Calculated properties

When the reaction RuO(tmm)* → Ru(tmm)* + O* on Ru(0001) (tmm: trimethylenemethane) is calculated with harmonic transition-state theory on optB88-vdW//rev-vdW-DF2 (remark: the same calculation in rev-vdW-DF2 missed its lab check on barriers; the saddle has no imaginary mode on a rigid slab), the lg(k_fwd/s⁻¹) at 200 °C is 8.4, the lg(k_fwd/s⁻¹) at 300 °C is 9.2, the lg(k_fwd/s⁻¹) at 400 °C is 9.8 and the 300 °C reverse rate constant per site at unit coverages, log10(k/s⁻¹) is 7.8.

We ran harmonic transition-state theory on r²SCAN+rVV10//rev-vdW-DF2 on CCCHO(ads) → CHCC(ads) + O(ads) on the Rh(211) surface (remark: the same calculation in rev-vdW-DF2 missed its lab check on barriers; the slab's lower magnetic state isn't used) and found that its lg(k_fwd/s⁻¹) at 200 °C is 1.6, its lg(k_fwd/s⁻¹) at 300 °C is 3.5, its lg(k_fwd/s⁻¹) at 400 °C is 4.9 and its 300 °C reverse rate constant per site at unit coverages, log10(k/s⁻¹) is 1.3.